{"formula": "calcite-type cobalt carbonate", "xc": "PBE+U", "net magnetization [Bohr magnetons per atom]": 0.00}
{"formula": "LiPSe2", "sg": "Cm", "xc": "r2SCAN", "volume per atom [Å³ per atom]": 20.7}
{"formula": "3C-SiC", "sg": "F-43m", "xc": "PBE", "structural energy difference relative to the R3m form [meV per atom]": 0.47}
{"formula": "Pb3Y", "sg": "Pm-3m", "xc": "r2SCAN", "near-Fermi-level density of states (DOS, window half-width ≈ 0.2 eV) [states/eV per atom]": 0.558, "Fermi velocity averaged over the Fermi surface [10⁵ m/s]": 6.867, "shear modulus (VRH average) [GPa]": 9.45, "VRH Young's modulus [GPa]": 26.80, "C11 [GPa]": 58.27, "C12 [GPa]": 52.67}